Relaxed structures from a DFT study of N on Si's site near the interface of pseudomorphic Si0.75Ge0.25 on Si(001)

They can include metastable forms and reference structures, such as a clean host or a free molecule. Learned potentials proposed many of the starting structures, and made any amorphous part.

A periodic cell (Ge30NSi209, net moment 1 μB), relaxed in r2SCAN:
240
Lattice="12.174 0 0 0 12.174 0 0 0 32.9198" pbc="T T T"
Si 7.922 0.575 0.7
Si 11.569 1.836 0.716
Si 3.045 3.011 0.722
Si 6.691 4.262 0.703
Ge 10.365 5.446 0.747
Si 1.837 6.665 0.723
Si 5.478 7.899 0.713
Ge 9.129 9.094 0.738
Ge 0.634 10.293 0.713
Si 4.273 11.545 0.727
Ge 0.02 0.011 2.114
Si 3.668 1.196 2.095
Ge 7.32 2.418 2.099
Si 2.411 4.826 2.074
Si 6.115 6.083 2.068
Si 1.239 8.46 2.125
Si 4.862 9.71 2.09
Si 8.486 10.948 2.094
Si 10.995 3.605 2.152
Si 9.75 7.264 2.161
Ge 4.252 5.476 3.439
Si 1.876 0.594 3.493
Si 5.481 1.768 3.477
Si 9.17 3.001 3.503
Si 0.645 4.233 3.515
Si 7.905 6.642 3.487
Si 11.593 7.864 3.495
Si 3.052 9.118 3.483
Si 6.684 10.308 3.453
Ge 10.31 11.543 3.515
Si 3.61 7.289 4.846
Si 7.304 8.48 4.8
Si 10.995 9.689 4.84
Si 2.49 10.964 4.845
Si 6.114 12.127 4.827
Si 9.734 1.222 4.917
Ge 4.868 3.611 4.875
Ge 8.496 4.793 4.935
Si 0.004 6.044 4.881
Ge 1.278 2.394 4.955
Si 7.887 0.61 6.23
Si 1.826 6.652 6.24
Ge 5.485 7.831 6.201
Ge 9.155 9.047 6.198
Ge 0.644 10.358 6.234
Si 4.302 11.601 6.212
Si 11.55 1.808 6.293
Si 10.369 5.428 6.271
Si 3.141 2.989 6.388
Si 6.646 4.129 6.363
Si 2.408 4.839 7.642
Si 6.059 6.008 7.638
Si 9.72 7.226 7.625
Si 1.223 8.484 7.59
Ge 4.906 9.747 7.573
Ge 8.602 10.959 7.591
Si 0.116 0.05 7.656
Si 4.028 1.213 7.745
Si 7.022 2.203 7.739
Si 10.861 3.6 7.658
N 5.609 1.464 8.6
Si 6.735 10.373 8.946
Si 2.011 0.68 8.99
Si 8.957 2.972 8.995
Si 0.556 4.241 9.003
Si 4.234 5.437 9.007
Si 7.883 6.652 8.972
Ge 11.555 7.913 9
Ge 3.022 9.152 8.995
Si 10.44 11.597 9.012
Ge 6.058 0.188 10.096
Si 9.741 1.227 10.353
Si 1.271 2.458 10.357
Si 8.455 4.843 10.352
Si 0.013 6.073 10.381
Ge 3.651 7.279 10.414
Ge 7.305 8.532 10.364
Si 10.956 9.771 10.399
Si 2.375 10.998 10.362
Si 4.826 3.742 10.491
Si 7.878 0.706 11.671
Ge 11.594 1.816 11.73
Ge 10.299 5.518 11.721
Ge 4.237 11.689 11.655
Si 3.013 3.102 11.791
Si 6.673 4.313 11.781
Si 1.794 6.69 11.787
Si 5.492 7.91 11.782
Si 9.126 9.187 11.758
Si 0.602 10.362 11.758
Si 3.601 1.274 13.132
Si 7.307 2.486 13.106
Si 9.685 7.361 13.123
Si 1.231 8.549 13.111
Ge 4.893 9.798 13.11
Si 8.465 11.027 13.072
Si 12.17 12.155 13.147
Ge 10.952 3.678 13.164
Si 2.424 4.907 13.172
Si 6.087 6.12 13.174
Si 1.817 0.593 14.501
Ge 5.467 1.857 14.51
Si 9.085 3.09 14.519
Si 0.625 4.289 14.53
Si 4.255 5.513 14.527
Si 7.905 6.74 14.53
Ge 11.542 7.97 14.493
Si 3.029 9.162 14.501
Si 6.721 10.396 14.522
Si 10.307 11.594 14.463
Si 6.075 0.006 15.907
Ge 9.707 1.242 15.893
Ge 1.223 2.439 15.904
Si 4.866 3.707 15.91
Si 8.505 4.91 15.892
Ge 0 6.105 15.926
Si 3.657 7.347 15.879
Si 7.306 8.564 15.89
Si 10.913 9.807 15.883
Si 2.422 10.967 15.883
Si 0.585 10.382 17.244
Si 7.871 0.617 17.291
Si 11.549 1.844 17.297
Si 3.069 3.074 17.286
Si 6.692 4.295 17.267
Si 10.312 5.488 17.288
Si 1.858 6.739 17.282
Si 5.478 7.949 17.251
Si 9.12 9.161 17.266
Si 4.243 11.577 17.257
Si 12.165 0.015 18.639
Si 3.655 1.233 18.631
Si 7.292 2.461 18.634
Si 10.942 3.671 18.647
Si 2.44 4.898 18.638
Si 6.081 6.12 18.626
Si 9.726 7.33 18.632
Si 1.205 8.559 18.623
Si 4.859 9.76 18.629
Si 8.507 10.972 18.644
Si 1.824 0.625 19.993
Si 5.474 1.841 20.001
Si 9.119 3.054 20.004
Si 0.606 4.283 19.993
Si 4.264 5.5 20
Si 7.904 6.719 19.997
Si 11.56 7.929 19.989
Si 3.033 9.154 19.992
Si 6.683 10.359 20.002
Si 10.34 11.576 20.001
Si 6.084 0.014 21.364
Si 9.733 1.227 21.364
Si 1.214 2.452 21.355
Si 4.866 3.668 21.362
Si 8.513 4.886 21.358
Si 12.17 6.104 21.358
Si 3.644 7.324 21.358
Si 7.294 8.536 21.367
Si 10.95 9.749 21.361
Si 2.432 10.975 21.361
Si 7.911 0.613 22.728
Si 11.564 1.836 22.72
Si 3.04 3.055 22.721
Si 6.693 4.269 22.725
Si 10.344 5.487 22.719
Si 1.822 6.706 22.722
Si 5.47 7.923 22.726
Si 9.126 9.137 22.726
Si 0.605 10.357 22.721
Si 4.258 11.576 22.726
Si 12.171 0.008 24.085
Si 3.649 1.227 24.086
Si 7.303 2.44 24.087
Si 10.954 3.66 24.084
Si 2.43 4.877 24.086
Si 6.082 6.093 24.087
Si 9.736 7.309 24.086
Si 1.215 8.53 24.087
Si 4.866 9.748 24.089
Si 8.52 10.961 24.091
Si 1.825 0.612 25.449
Si 5.478 1.826 25.449
Si 9.131 3.043 25.449
Si 0.607 4.263 25.449
Si 4.259 5.478 25.449
Si 7.913 6.695 25.449
Si 11.564 7.914 25.449
Si 3.042 9.133 25.45
Si 6.694 10.347 25.452
Si 10.349 11.568 25.452
Si 9.74 1.218 26.817
Si 1.216 2.435 26.814
Si 4.869 3.65 26.811
Si 8.52 4.865 26.812
Si -0.001 6.086 26.814
Si 3.653 7.303 26.81
Si 7.307 8.519 26.813
Si 10.958 9.738 26.814
Si 2.435 10.958 26.812
Si 6.085 12.172 26.814
Si 7.912 0.602 28.176
Si 11.568 1.821 28.181
Si 3.046 3.037 28.174
Si 6.695 4.25 28.176
Si 10.348 5.468 28.175
Si 1.83 6.69 28.174
Si 5.482 7.902 28.172
Si 9.133 9.126 28.177
Si 0.613 10.341 28.175
Si 4.261 11.559 28.178
Si 3.653 1.211 29.542
Si 7.303 2.423 29.542
Si 10.96 3.645 29.547
Si 2.439 4.862 29.536
Si 6.086 6.073 29.538
Si 9.738 7.292 29.535
Si 1.225 8.515 29.538
Si 4.875 9.725 29.532
Si 8.524 10.951 29.542
Si 0.005 12.163 29.54
Si 1.829 0.595 30.905
Si 5.478 1.812 30.91
Si 9.131 3.025 30.905
Si 0.62 4.251 30.904
Si 4.262 5.463 30.905
Si 7.914 6.678 30.898
Si 11.57 7.893 30.89
Si 3.058 9.11 30.901
Si 6.697 10.334 30.899
Si 10.355 11.554 30.904
Si 10.958 9.712 32.243
Si 9.749 1.203 32.275
Si 1.222 2.422 32.27
Si 4.864 3.637 32.275
Si 8.511 4.847 32.261
Si 0.025 6.082 32.262
Si 3.655 7.283 32.276
Si 7.284 8.497 32.254
Si 2.475 10.944 32.254
Si 6.09 12.155 32.27

A periodic cell (Ge30NSi209, net moment 1 μB), relaxed in r2SCAN:
240
Lattice="12.174 0 0 0 12.174 0 0 0 32.9198" pbc="T T T"
Si 7.906 0.619 0.704
Si 11.556 1.87 0.722
Si 3.03 3.055 0.728
Si 6.675 4.305 0.707
Ge 10.338 5.489 0.742
Si 1.822 6.724 0.739
Si 5.461 7.952 0.72
Ge 9.111 9.152 0.736
Ge 0.606 10.339 0.73
Si 4.258 11.589 0.733
Ge 12.158 0.052 2.145
Si 3.648 1.24 2.102
Ge 7.3 2.462 2.104
Si 10.959 3.645 2.139
Si 2.393 4.879 2.074
Si 6.1 6.135 2.064
Si 9.739 7.326 2.143
Si 4.848 9.765 2.106
Si 8.465 11.002 2.107
Si 1.232 8.526 2.155
Ge 4.234 5.543 3.435
Si 1.857 0.638 3.502
Si 5.457 1.826 3.483
Si 9.147 3.043 3.512
Si 0.599 4.297 3.485
Si 7.897 6.723 3.463
Si 11.567 7.925 3.498
Si 3.046 9.206 3.523
Si 6.664 10.377 3.473
Ge 10.258 11.611 3.562
Si 7.296 8.546 4.801
Si 6.086 0.024 4.854
Ge 1.197 2.454 4.902
Ge 4.841 3.677 4.867
Ge 8.504 4.882 4.885
Si 12.154 6.098 4.872
Si 3.602 7.357 4.854
Si 10.972 9.743 4.856
Si 2.504 11.062 4.916
Si 9.648 1.286 4.99
Si 1.8 6.717 6.223
Ge 5.473 7.936 6.207
Ge 9.132 9.109 6.221
Ge 0.63 10.403 6.243
Si 7.772 0.702 6.343
Si 11.519 1.842 6.3
Si 3.032 3.088 6.301
Si 6.657 4.268 6.287
Si 10.356 5.473 6.269
Si 4.322 11.746 6.319
Si 2.371 4.904 7.611
Si 6.05 6.093 7.61
Si 9.709 7.264 7.628
Si 1.21 8.525 7.591
Ge 4.907 9.832 7.619
Ge 8.563 11.011 7.636
Si 0.095 0.077 7.664
Si 10.845 3.631 7.657
Si 3.92 1.472 7.763
Si 6.929 2.458 7.772
N 5.321 2.272 8.654
Si 1.99 0.688 9
Si 8.955 2.982 9.007
Si 0.552 4.247 8.994
Si 4.239 5.422 8.951
Si 7.889 6.638 8.971
Ge 11.556 7.918 9.003
Ge 3.029 9.139 8.997
Si 6.745 10.355 9.024
Si 10.435 11.601 9.028
Si 4.929 3.438 10.035
Si 9.718 1.207 10.369
Si 1.244 2.446 10.355
Si 8.483 4.835 10.353
Si 0.021 6.068 10.376
Ge 3.668 7.241 10.397
Ge 7.326 8.486 10.387
Si 10.966 9.764 10.408
Si 2.409 10.987 10.37
Ge 6.157 12.136 10.454
Si 3.141 2.982 11.619
Si 6.645 4.134 11.616
Ge 11.586 1.784 11.734
Ge 10.324 5.49 11.727
Si 7.984 0.585 11.817
Si 1.82 6.645 11.774
Si 5.505 7.835 11.781
Si 9.154 9.141 11.775
Si 0.629 10.333 11.756
Ge 4.238 11.532 11.78
Si 3.626 1.219 13.116
Si 7.329 2.429 13.099
Si 2.517 4.803 13.059
Si 6.079 5.966 13.073
Si 9.707 7.312 13.13
Si 1.251 8.501 13.107
Ge 10.968 3.642 13.164
Ge 4.895 9.658 13.191
Si 8.55 10.928 13.172
Si 0.015 12.118 13.15
Si 1.84 0.56 14.494
Ge 5.486 1.805 14.503
Si 9.098 3.055 14.516
Si 0.698 4.219 14.462
Si 4.274 5.44 14.493
Si 7.893 6.641 14.469
Ge 11.567 7.921 14.495
Si 3.022 9.074 14.548
Si 6.74 10.324 14.55
Si 10.374 11.527 14.522
Ge 9.723 1.202 15.892
Ge 1.242 2.398 15.898
Si 4.882 3.654 15.901
Si 8.521 4.865 15.888
Ge 0.055 6.035 15.884
Si 3.668 7.256 15.886
Si 7.314 8.468 15.871
Si 10.963 9.74 15.919
Si 2.44 10.924 15.882
Si 6.09 12.129 15.908
Si 5.489 7.888 17.248
Si 7.886 0.575 17.288
Si 11.564 1.813 17.293
Si 3.085 3.032 17.284
Si 6.705 4.253 17.262
Si 10.349 5.442 17.258
Si 1.875 6.673 17.29
Si 9.133 9.092 17.252
Si 0.621 10.338 17.266
Si 4.257 11.535 17.257
Si 3.667 1.193 18.631
Si 7.303 2.421 18.631
Si 10.956 3.636 18.643
Si 6.095 6.073 18.63
Si 9.757 7.278 18.621
Si 1.236 8.508 18.628
Si 4.874 9.712 18.621
Si 8.518 10.919 18.628
Si 0.005 12.156 18.637
Si 2.453 4.846 18.65
Si 1.833 0.598 19.995
Si 5.484 1.81 20.001
Si 9.128 3.026 19.999
Si 0.613 4.249 20
Si 4.276 5.465 20.006
Si 7.925 6.681 19.989
Si 11.578 7.897 19.987
Si 3.054 9.117 19.997
Si 6.694 10.325 19.994
Si 10.347 11.542 19.99
Si 9.739 1.197 21.356
Si 1.22 2.422 21.36
Si 4.876 3.638 21.366
Si 8.524 4.857 21.359
Si 0.007 6.077 21.36
Si 3.659 7.293 21.364
Si 7.31 8.504 21.359
Si 10.961 9.722 21.355
Si 2.442 10.946 21.358
Si 6.093 12.157 21.359
Si 7.916 0.595 22.724
Si 11.565 1.815 22.72
Si 3.044 3.037 22.725
Si 6.7 4.251 22.727
Si 10.35 5.471 22.721
Si 1.83 6.69 22.725
Si 5.484 7.903 22.726
Si 9.134 9.121 22.722
Si 0.611 10.34 22.719
Si 4.264 11.559 22.723
Si 3.653 1.212 24.087
Si 7.307 2.425 24.088
Si 10.957 3.645 24.084
Si 2.435 4.864 24.089
Si 6.089 6.079 24.09
Si 9.74 7.296 24.087
Si 1.218 8.518 24.087
Si 4.873 9.733 24.087
Si 8.525 10.948 24.09
Si 0 12.167 24.085
Si 1.824 0.609 25.449
Si 5.478 1.824 25.45
Si 3.043 9.131 25.449
Si 9.131 3.041 25.451
Si 0.607 4.26 25.45
Si 4.26 5.476 25.452
Si 7.914 6.693 25.453
Si 11.564 7.912 25.451
Si 6.695 10.346 25.452
Si 10.349 11.565 25.453
Si 6.084 0 26.815
Si 9.74 1.22 26.819
Si 1.216 2.437 26.815
Si 4.868 3.651 26.814
Si 8.519 4.867 26.816
Si 12.171 6.088 26.816
Si 3.649 7.306 26.812
Si 7.303 8.521 26.815
Si 10.955 9.74 26.816
Si 2.433 10.959 26.812
Si 7.908 0.616 28.177
Si 11.565 1.837 28.184
Si 3.041 3.051 28.178
Si 6.69 4.264 28.18
Si 10.342 5.481 28.179
Si 1.823 6.704 28.177
Si 5.473 7.917 28.175
Si 9.127 9.139 28.179
Si 0.607 10.355 28.177
Si 4.255 11.573 28.179
Si 0 0.008 29.541
Si 3.647 1.228 29.545
Si 7.297 2.44 29.545
Si 2.432 4.88 29.541
Si 6.075 6.093 29.541
Si 9.729 7.31 29.538
Si 1.215 8.532 29.542
Si 4.864 9.745 29.537
Si 8.517 10.969 29.543
Si 10.955 3.664 29.553
Si 1.82 0.623 30.91
Si 5.468 1.841 30.914
Si 9.122 3.052 30.908
Si 0.611 4.282 30.914
Si 4.25 5.495 30.913
Si 7.898 6.71 30.9
Si 11.556 7.922 30.895
Si 3.041 9.143 30.908
Si 6.684 10.365 30.899
Si 10.345 11.585 30.903
Si 10.945 9.749 32.244
Si 6.078 0.013 32.273
Si 9.739 1.232 32.279
Si 1.211 2.451 32.276
Si 4.852 3.669 32.279
Si 8.493 4.881 32.256
Si 0.013 6.119 32.273
Si 3.641 7.322 32.283
Si 7.269 8.535 32.257
Si 2.455 10.979 32.268

A periodic cell (Ge30NSi209, charge +1), relaxed in r2SCAN:
240
Lattice="12.174 0 0 0 12.174 0 0 0 32.9198" pbc="T T T"
Si 7.903 0.622 0.694
Si 11.552 1.877 0.704
Si 3.025 3.065 0.719
Si 6.672 4.314 0.695
Ge 10.331 5.503 0.722
Si 1.812 6.732 0.723
Si 5.458 7.958 0.701
Ge 9.113 9.162 0.715
Ge 0.606 10.342 0.712
Si 4.256 11.595 0.721
Si 6.102 6.149 2.049
Ge 12.154 0.054 2.119
Si 3.643 1.246 2.088
Ge 7.3 2.47 2.087
Si 10.952 3.658 2.111
Si 2.385 4.893 2.062
Si 9.743 7.341 2.126
Si 1.22 8.527 2.145
Si 4.845 9.765 2.091
Si 8.466 11.001 2.094
Ge 4.231 5.567 3.414
Si 7.9 6.748 3.442
Si 1.845 0.645 3.477
Si 5.454 1.837 3.462
Si 9.149 3.055 3.488
Si 0.582 4.314 3.461
Si 11.557 7.94 3.499
Si 3.037 9.208 3.5
Si 6.658 10.378 3.454
Ge 10.263 11.615 3.538
Si 6.086 0.027 4.824
Ge 4.839 3.699 4.836
Ge 8.522 4.911 4.848
Si 7.3 8.555 4.802
Ge 1.171 2.465 4.865
Si 12.145 6.103 4.869
Si 3.604 7.368 4.858
Si 10.952 9.755 4.862
Si 2.483 11.055 4.885
Si 9.661 1.293 4.955
Si 3.004 3.113 6.234
Si 6.666 4.319 6.224
Si 1.796 6.736 6.214
Ge 5.463 7.982 6.218
Ge 9.109 9.142 6.243
Ge 0.619 10.411 6.234
Si 7.788 0.715 6.285
Si 11.517 1.846 6.287
Si 10.347 5.487 6.271
Si 4.3 11.746 6.257
Si 10.835 3.63 7.649
Si 2.349 4.883 7.61
Si 6.072 6.101 7.622
Si 9.698 7.285 7.633
Si 1.198 8.526 7.595
Ge 4.909 9.885 7.641
Si 0.096 0.082 7.662
Si 3.901 1.487 7.655
Si 6.941 2.493 7.656
Ge 8.533 11.062 7.656
N 5.31 2.32 8.439
Si 4.183 5.576 8.864
Si 2.012 0.688 8.972
Si 8.93 2.999 8.986
Si 0.535 4.239 8.999
Si 7.872 6.72 8.998
Ge 11.546 7.926 9.012
Ge 3.018 9.173 8.979
Si 10.427 11.624 9.031
Si 6.678 10.57 9.083
Si 5.252 2.521 10.238
Si 1.259 2.428 10.343
Si 8.466 4.858 10.338
Si 9.698 1.224 10.379
Si 0.012 6.064 10.378
Ge 3.661 7.258 10.426
Ge 7.286 8.613 10.388
Si 10.96 9.781 10.412
Si 2.424 11 10.397
Ge 6.069 0.194 10.639
Si 3.193 2.913 11.573
Si 6.655 4.06 11.582
Ge 11.588 1.785 11.732
Ge 10.312 5.482 11.727
Si 1.812 6.628 11.781
Si 5.518 7.832 11.792
Si 9.151 9.152 11.783
Si 0.629 10.335 11.76
Si 8.023 0.579 11.902
Ge 4.217 11.479 11.883
Si 2.559 4.763 13.029
Si 6.078 5.918 13.044
Si 9.698 7.306 13.125
Si 1.247 8.493 13.113
Si 3.602 1.193 13.173
Si 7.375 2.433 13.16
Ge 10.979 3.641 13.168
Ge 4.891 9.607 13.249
Si 8.571 10.909 13.216
Si 0.013 12.119 13.159
Si 0.724 4.211 14.444
Si 1.814 0.558 14.535
Ge 5.492 1.803 14.516
Si 4.282 5.429 14.488
Si 7.885 6.623 14.456
Ge 11.559 7.916 14.494
Si 10.388 11.522 14.548
Si 9.133 3.066 14.559
Si 3.006 9.051 14.576
Si 6.744 10.312 14.574
Ge 9.736 1.196 15.918
Ge 1.234 2.405 15.918
Si 4.887 3.651 15.911
Si 8.531 4.875 15.906
Ge 0.067 6.027 15.874
Si 3.667 7.235 15.898
Si 7.316 8.447 15.877
Si 10.971 9.728 15.935
Si 2.436 10.913 15.901
Si 6.093 12.123 15.923
Si 7.889 0.573 17.299
Si 11.566 1.816 17.318
Si 3.087 3.032 17.292
Si 6.71 4.252 17.27
Si 10.363 5.447 17.264
Si 1.874 6.662 17.298
Si 5.489 7.878 17.253
Si 9.134 9.082 17.257
Si 0.622 10.328 17.286
Si 4.257 11.531 17.267
Si 3.667 1.191 18.638
Si 7.306 2.42 18.639
Si 6.097 6.069 18.639
Si 9.767 7.278 18.63
Si 1.242 8.499 18.64
Si 4.877 9.706 18.625
Si 8.52 10.912 18.631
Si 10.954 3.641 18.657
Si 2.453 4.841 18.662
Si 0.01 12.152 18.65
Si 1.836 0.596 20.004
Si 5.484 1.81 20.005
Si 9.127 3.028 20.008
Si 0.613 4.248 20.01
Si 4.276 5.464 20.012
Si 7.929 6.68 19.992
Si 11.582 7.897 19.998
Si 3.058 9.114 20.003
Si 6.696 10.322 19.997
Si 10.347 11.54 19.994
Si 9.739 1.197 21.359
Si 1.221 2.421 21.367
Si 4.876 3.636 21.37
Si 8.524 4.858 21.366
Si 0.009 6.077 21.368
Si 3.662 7.292 21.37
Si 7.313 8.503 21.361
Si 10.964 9.723 21.361
Si 2.446 10.944 21.363
Si 6.094 12.156 21.36
Si 7.915 0.596 22.725
Si 11.564 1.815 22.722
Si 3.044 3.038 22.727
Si 6.699 4.253 22.73
Si 10.351 5.472 22.724
Si 1.832 6.691 22.729
Si 5.487 7.904 22.728
Si 9.135 9.122 22.724
Si 0.614 10.342 22.722
Si 4.267 11.559 22.725
Si 3.654 1.213 24.087
Si 7.307 2.426 24.087
Si 10.957 3.645 24.085
Si 2.436 4.865 24.09
Si 6.089 6.08 24.091
Si 9.741 7.298 24.088
Si 1.219 8.519 24.088
Si 4.874 9.734 24.086
Si 8.525 10.949 24.088
Si 0.001 12.168 24.087
Si 1.824 0.612 25.447
Si 5.477 1.827 25.448
Si 9.13 3.043 25.449
Si 0.606 4.263 25.448
Si 11.564 7.915 25.449
Si 3.044 9.134 25.447
Si 6.696 10.348 25.449
Si 4.26 5.479 25.45
Si 7.914 6.695 25.451
Si 10.348 11.567 25.451
Si 6.084 0.003 26.811
Si 9.739 1.223 26.815
Si 1.216 2.44 26.811
Si 4.867 3.653 26.81
Si 8.517 4.868 26.812
Si 12.17 6.09 26.812
Si 3.648 7.309 26.808
Si 7.302 8.524 26.811
Si 10.954 9.743 26.811
Si 2.433 10.963 26.808
Si 7.906 0.62 28.171
Si 11.564 1.841 28.177
Si 3.04 3.054 28.173
Si 6.687 4.268 28.175
Si 10.34 5.484 28.173
Si 1.822 6.707 28.171
Si 5.471 7.921 28.168
Si 9.125 9.143 28.172
Si 0.606 10.36 28.17
Si 4.254 11.578 28.173
Si 0 0.014 29.533
Si 3.646 1.232 29.539
Si 7.294 2.444 29.538
Si 10.952 3.667 29.545
Si 2.43 4.884 29.533
Si 6.071 6.097 29.533
Si 9.727 7.314 29.528
Si 1.214 8.537 29.532
Si 4.863 9.749 29.528
Si 8.516 10.973 29.534
Si 1.819 0.628 30.901
Si 5.466 1.847 30.907
Si 9.117 3.057 30.899
Si 0.608 4.286 30.903
Si 4.245 5.499 30.904
Si 7.894 6.716 30.887
Si 11.554 7.927 30.881
Si 3.04 9.148 30.896
Si 6.683 10.371 30.889
Si 10.345 11.591 30.89
Si 8.487 4.888 32.243
Si 7.268 8.541 32.242
Si 10.946 9.755 32.226
Si 6.076 0.017 32.264
Si 9.735 1.236 32.267
Si 1.21 2.457 32.265
Si 4.848 3.675 32.271
Si 0.008 6.125 32.256
Si 3.636 7.328 32.272
Si 2.456 10.982 32.256
